{"compound": "Ag3GaTe4", "space_group": "I-42m", "method": "r2SCAN", "mean atomic volume [Å3/atom]": 30.8}